First-principles data

r²SCAN+rVV10 run on monoclinic SrSbS3 (space group C2/m) finished: EFG V_zz (Sr) = 4.82 ×10²¹ V/m², asymmetry parameter η of the Sr EFG tensor = 0.94, unsigned quadrupole coupling constant (QCC) of Sr = 35.6 MHz, highest Sr NQR frequency = 5.48 MHz, EFG V_zz (Sb) = -19.1 ×10²¹ V/m², asymmetry parameter η of the Sb EFG tensor = 0.43
DFT (r2SCAN) run on cubic ZrMnCu4 (space group F-43m) finished: EFG V_zz (Zr) = 0.00 ×10²¹ V/m², EFG V_zz (Mn) = 0.00 ×10²¹ V/m², EFG V_zz (Cu) = -3.91 ×10²¹ V/m², asymmetry parameter η of the Cu EFG tensor = 0.00, unsigned quadrupole coupling constant (QCC) of Cu = 20.8 MHz, highest Cu NQR frequency = 10.4 MHz
DFT (r2SCAN) run on MnNi15Al4 (space group P4/mmm) finished: EFG V_zz (Mn) = 0.16 ×10²¹ V/m², asymmetry parameter η of the Mn EFG tensor = 0.00, unsigned quadrupole coupling constant (QCC) of Mn = 1.29 MHz, highest Mn NQR frequency = 0.386 MHz
DFT (r2SCAN) run on Mg8RhSn2 (space group Immm) finished: EFG V_zz (Rh) = -5.37 ×10²¹ V/m², asymmetry parameter η of the Rh EFG tensor = 0.12, EFG V_zz (Sn) = 2.49 ×10²¹ V/m², asymmetry parameter η of the Sn EFG tensor = 0.82
DFT (r2SCAN) run on trigonal Cs2Sc2Sb2O7 (space group P-3m1) finished: EFG V_zz (Cs) = 2.79 ×10²¹ V/m², asymmetry parameter η of the Cs EFG tensor = 0.00, unsigned quadrupole coupling constant (QCC) of Cs = 0.232 MHz, highest Cs NQR frequency = 0.050 MHz, EFG V_zz (Sc) = 0.064 ×10²¹ V/m², asymmetry parameter η of the Sc EFG tensor = 0.00
r²SCAN+U run on tetragonal Sr2La2MgMnO8 (space group P4/mmm) finished: EFG V_zz (Sr) = -6.65 ×10²¹ V/m², asymmetry parameter η of the Sr EFG tensor = 0.00, unsigned quadrupole coupling constant (QCC) of Sr = 49.1 MHz, highest Sr NQR frequency = 8.18 MHz, EFG V_zz (La) = -2.74 ×10²¹ V/m², asymmetry parameter η of the La EFG tensor = 0.00
r²SCAN+U run on monoclinic CsCrUO6 (space group P21/c) finished: EFG V_zz (Cs) = -5.93 ×10²¹ V/m², asymmetry parameter η of the Cs EFG tensor = 0.54, unsigned quadrupole coupling constant (QCC) of Cs = 0.492 MHz, highest Cs NQR frequency = 0.102 MHz, EFG V_zz (Cr) = 10.6 ×10²¹ V/m², asymmetry parameter η of the Cr EFG tensor = 0.08
r²SCAN+rVV10 run on C15H17ClN2O (space group P-1) finished: EFG V_zz (O) = -14.0 ×10²¹ V/m², asymmetry parameter η of the O EFG tensor = 0.81, unsigned quadrupole coupling constant (QCC) of O = 8.68 MHz, highest O NQR frequency = 2.37 MHz, EFG V_zz (Cl) = -1.67 ×10²¹ V/m², asymmetry parameter η of the Cl EFG tensor = 0.65